Computed values

Formula; Space group; System; Method; Remark; Result
the reaction CHCCHCCH* → CHCCHCC* + H* on Al/Ir-terminated IrAl(110); -; -; harmonic transition-state theory on optB88-vdW//rev-vdW-DF2; "the same calculation in rev-vdW-DF2 missed its lab check on barriers; a much lower path may exist"; "log10 of the forward rate constant in s⁻¹ (200 °C) 1.8; log10 of the forward rate constant in s⁻¹ (300 °C) 3.9; log10 of the forward rate constant in s⁻¹ (400 °C) 5.3; log10 of the backward rate constant in s⁻¹ (300 °C, per site at unit coverages) 3.5"
Cu native-oxide surrogate, Cu₂O(100) with 5.6 bridging OH per square nanometer; -; "reaction [C6H6N]* + MoCl5 → Cl* + [C6H6N]MoCl4 at a full inhibitor layer of aniline (bound by aniline + OH* → C6H6N* + H2O; 4.2 per nm²), less one molecule per cell,, A = 1.43 nm², P = 10 Pa"; transition-state theory on HSE06-D3(BJ)//r2SCAN+rVV10; "not checked against measurements; a structure isn't fully relaxed; from a constrained structure, not a true saddle; its electronic state is in doubt; the adsorbed precursor is ionized, so this holds only at about one per cell; with estimated vibrations"; log10 of the rate constant of the reaction from the adsorbed state in s⁻¹ (400 °C) -1.9
non-crystalline In–Ga–Zn oxide with [In]:[Ga]:[Zn] = 1:1:2; -; O atom (bonded to 2 Ga and 2 Zn at 1.94 to 2.09 Å), sample 6, generated by quenching, no defect introduced; r²SCAN; "such values missed their lab check; a learned potential made the glass"; "quadrupole coupling C_Q of ¹⁷O -1.61 MHz; field-gradient asymmetry η 0.30"
additional F atom in a-Ti₃₇Al₂₇C₃₆; -; mean of the model structures; r²SCAN; "not checked against measurements; a cell of the glass isn't fully settled; the glass itself settled at a site, which makes this unsure; a site's energy may be too low, if the glass itself settled; a most stable site has a host atom moved to another place, and a lower one may have been missed; a learned potential made the glass"; "zero-point correction to the solution energy at the most stable site (from F2 gas) 0.03 eV; zero-point correction to the activation energy of diffusion -0.01 eV"
diffusion of the Al self-interstitial along the Σ3 (112)[1-10] symmetric tilt grain boundary in L12 Al3Sc; -; -; r²SCAN; not checked against measurements; segregation energy from the same defect in bulk Al3Sc (negative if bound) -2.15 eV
Cl-terminated Si(001)-(2×1); -; reaction SiH2(g) + Cl* → SiH2Cl* (insertion in a surface bond) at a surface Ge atom next to Si, in-plane supercell area 2.36 nm²; HSE06-D3(BJ)//r2SCAN+rVV10; "not checked against measurements; a structure isn't fully relaxed"; "adsorption energy before reaction (negative if bound) -1.97 eV; reaction energy (from the separated reactants to the product) -3.30 eV"
alpha-quartz SiO₂; -; complex of Si-site P and O-site S, charge -1, C1 symmetry, local vibrational mode: the highest of 2 found about its light atoms, mostly of atoms other than the defect's P, in a phonon gap; HSE06 at r2SCAN's lattice; "its lab check passed, but had no case like this; further local modes may be missing"; harmonic wavenumber 990 cm-1
β-Si3N4; P63/m; interstitial Ta, charge 0, spin 1/2, about S6 symmetry, nucleus: Si with 4 N at 1.73 to 1.74 Å, 5.36 Å from the atom with the most spin, mean of 6 alike; DD-PBE0 on HSE06 geometries; -; net spin on the atom (in its Voronoi cell) 0.000 electrons
hydroxylated monoclinic ZrO2(-111), with 4.5 bridging OH per nm²; -; "C atom (in C4H9S; bonded to 2 H and 2 C; one of 2 alike) of reacted BuSH (split into C4H9S (on Zr) and H (on O)), coverage 0.75 per nm²"; PBEsol ΔSCF on r2SCAN+rVV10 geometries; "not checked against measurements; other products may be lower"; core-level C 1s binding-energy shift (relative to C bonded to 2 H and 2 C in gaseous BuSH, 1.52 and 1.53 Å from its heavy neighbours) -1.52 eV
atomic Cl on bare m-WO₃ (001); -; areal density of adsorbates: 0.92 nm⁻²; r2SCAN+rVV10; -; shortest bond from adsorbate Cl to surface W 2.63 Å
isolated neutral F–Bi diatomic system; -; lowest electronic state found, relative to the separated-atom limit; scalar-relativistic Hartree-Fock; "not checked against measurements; lacks spin-orbit coupling, which matters here"; "interaction energy (0.9 Å apart) 152.6 eV; interaction energy (1 Å apart) 97.06 eV; interaction energy (1.1 Å apart) 59.74 eV; interaction energy (1.2 Å apart) 35.70 eV; interaction energy (1.3 Å apart) 20.52 eV; interaction energy (1.4 Å apart) 11.08 eV"
dissociation of adsorbed ZnF₂ into adsorbed ZnF and F on Ru(0001); -; -; optB88-vdW//rev-vdW-DF2; this method puts whole depositions too far uphill; reaction energy (each species adsorbed separately) 0.00 eV
zinc-blende CdS; -; Cd-site Mg; r²SCAN; -; "distance from the Mg atom to its nearest neighbour, S (charge 0) 2.45 Å; displacement of the Mg atom from the lattice site (charge 0) 0.02 Å"
Ag_6 on fully CH₃-terminated Si(111) (one CH₃ on each top Si atom); -; lowest total energy among the structures sampled, no cluster-surface reaction; rev-vdW-DF2; "the same calculation in r2SCAN+rVV10 missed its lab check; the program warned about an electronic state"; energy to detach one atom as an isolated adatom 2.25 eV
free-standing (101) slab of polar orthorhombic (Pca21) Hf₀.₅Zr₀.₅O₂ with 8 cation layers; -; polar axis c, Hf and Zr in alternate planes, with 1 × (O replaced by N on the positive face and O replaced by F on the negative face) per 37 Å² cell; r2SCAN+rVV10; not checked against measurements; "mean cation Bader charge in cation layer 1 (counted from the polarization's positive face) 2.52 e; mean cation Bader charge in cation layer 2 (counted from the polarization's positive face) 2.61 e; mean cation Bader charge in cation layer 3 (counted from the polarization's positive face) 2.65 e; mean cation Bader charge in cation layer 4 (counted from the polarization's positive face) 2.67 e; mean cation Bader charge in cation layer 5 (counted from the polarization's positive face) 2.67 e; mean cation Bader charge in cation layer 6 (counted from the polarization's positive face) 2.67 e"
phosphorus-doped 2H-MoSe₂ (P63/mmc) at a doping level of 5.0×10²⁰ atoms/cm³ (1.56% Se-site substitution); -; neutral dopants periodically arranged in the layered bulk, cell fixed to the undoped r2SCAN+rVV10 one, spin-orbit interaction omitted; r2SCAN on r2SCAN+rVV10 geometries; "not checked against measurements; the mass is rough, as the band is strongly mixed"; band velocity relative to the undoped band's (corrected for the array's band folding, at the Fermi surface) 0.84
atomic I adlayer on Al-terminated NiAl(100); -; slab cell with a surface area of 1.0 nm²; harmonic free energies on r2SCAN+rVV10//rev-vdW-DF2; "not checked against measurements; rough, and ignores reactions"; "equilibrium coverage (200 °C, under 10 Pa of I2) 7.0 per nm²; equilibrium coverage (300 °C, under 10 Pa of I2) 7.0 per nm²; equilibrium coverage (400 °C, under 10 Pa of I2) 7.0 per nm²"
first transition state in the aqueous cleavage of the Ga-P bond of Ga(OH)2(H2O)-PH2 (a cluster model of GaP) by acetic acid; -; "3 further explicit waters, etchant at 1 mol/L, a path on which the metal first binds the new group; at this point: Ga-O forms"; B3LYP-D4/C-PCM; -; "Ga-P distance (bond to the leaving group) 2.324 Å; magnitude of the imaginary frequency 107 cm-1; Ga-O distance (forming bond) 2.674 Å; angle between the forming bond and the bond to the leaving group 84 degrees"
freestanding HfO₂ membrane with (101) faces and 6 cation layers, derived from the tetragonal P42/nmc polymorph; -; indexed on a 3.6 × 3.6 × 5.2 Å cell, 1×2 cell, bare, doped with 2 Y for Hf and 1 O vacancy per 89 Å² cell, dopants in the middle layers; PBEsol on r2SCAN+rVV10 geometries; "not checked against measurements; the doped film is only metastable"; "solution energy (taking up bixbyite Y2O3 and giving off monoclinic HfO2) -0.225 eV per Y; magnitude of the change on doping in the vacuum-level step 0.18 eV"
bare non-crystalline Al₂O₃; -; "surface O atom (bonded to 2 Al, and to Si of the adsorbate; 0.1 Å above the adsorbate-free surface's top heavy atom) beside reacted SiH4 (split into SiH3 (on O) and H (on Al)), adsorbed at an areal density of 0.90/nm²"; HSE06 ΔSCF on r2SCAN+rVV10 geometries; "its lab check passed, but had no case like this; one small patch, and a learned potential made the glass; other products may be lower"; "core-level O 1s binding energy (from the vacuum level of the adsorbate-free surface, calibrated to one measured line) 537.92 eV; core-level O 1s binding-energy shift (relative to the substrate's own line) 1.09 eV"
amorphous Ta₂O₅ surface with an OH density of 4.7 nm⁻²; -; "reaction O-H* + Mo(NMe2)4 → O-Mo(NMe2)3* + HNMe2 (with further changes of bonds; Mo(NMe2)4 = tetrakis(dimethylamido)molybdenum), in-plane cell area 1.27 nm²"; optB88-vdW//r2SCAN+rVV10; "not checked against measurements; one patch of a glass that a learned potential made; other bonds change too; the slab has a lower form"; reaction energy (from the separated reactants to the separated products) -2.38 eV
amorphous carbon-doped silicon oxide (SiCOH) with a methyl/Si molar ratio of one third (represented by Si₃₀C₁₀O₅₅H₃₀); -; reaction Si-CH3 + H2 → Si-H + CH4 of one molecule with one Si-CH3 bond, at one 1.84 Å bond picked for a low transition state, with the attacked Si bonded to 3 O and 1 C, and the leaving C to 3 H and 1 Si at angles of 109°, 110° and 115° to the bond, before the molecule comes; r2SCAN+rVV10; the glass is a bond-switching model; "Bader charge of the attacked Si 3.15 e; Bader charge of the leaving C -0.76 e"
NCO⁺ + B(NCO)₂ + 2e⁻ fragmentation channel of gas-phase B(NCO)₃ under electron impact; -; -; r2SCAN-D4//ωB97X-D3(BJ); not checked against measurements; thermochemical threshold energy at 0 K 17.11 eV
RhSi; #62; Si self-interstitial; PBEsol; "the same calculation in r2SCAN missed its lab check on diffusion in compounds; a lower path may exist"; "migration barrier (along a) 1.46 eV; activation energy of diffusion, formation plus migration (along a, stoichiometric crystal at 300 °C) 4.53 eV"